DFT results

TiRuAgAl(100) slab (I-4m2), 3.7 Å film by r²SCAN → specific surface energy 1.51 J m-2
Be2HgZnSe4(010) slab (Cm), 7.7 Å film by PBEsol+D3(BJ) → EA 3.90 eV
Zr2CoGa(100) slab (P21/m), 10.2 Å film by HSE06 (remark: doubtful: it includes the strain energy of another functional's geometry) → specific surface energy 1.46 J m-2
La3ZnN(11-20) slab (R-3c), 3.5 Å film by PBEsol → specific surface energy 1.01 J m-2
V6Mo(100) slab (C2/m), 8.9 Å film by HSE06 (remark: doubtful: it includes the strain energy of another functional's geometry) → specific surface energy 2.96 J m-2
Ta2Pd(010) slab (Fmmm), 12.8 Å film by rev-vdW-DF2 → electron work function 4.52 eV
AcTlSe2 (R-3m) by PBEsol → elastic constant C13 28.17 GPa, elastic constant C33 48.38 GPa, elastic constant C44 24.18 GPa, Poisson's ratio (Hill) 0.286, longitudinal wave speed cL in a polycrystal 2.913 km/s, vt (polycrystal) 1.596 km/s
Pd2In3 (P-3m1), substitutional Be on the Pd site (Be(Pd)), 1 in 18 by mBEEF → electronic density of states near the Fermi level (within about 0.4 eV) 0.241 states/eV per atom
CoGeO3 (C2/c), neutral O-site vacancy (V(O)) (site 2 of 3), 40-atom cell by GAM → computed E_gap (HOMO-LUMO) 0.000 eV
VPtSe4, substitutional W on the vanadium site (W(V)) in a sheet, 1 in 6 by GAM (remark: doubtful: the moment doesn't fit the electron count, so bands are partly filled on this k-mesh) → computed E_gap (HOMO-LUMO) 0.083 eV
SrNiAl2 (R-3m), substitutional Ga on the Al site (Ga(Al)), 1 in 16 by r2SCAN+SOC → electronic density of states near the Fermi level (within about 0.4 eV) 0.638 states/eV per atom
Pb2CdSSe2 (I4mm), neutral Pb interstitial (Pb(i)), 30-atom cell, from the pure elements by PBEsol → formation enthalpy 3.03 eV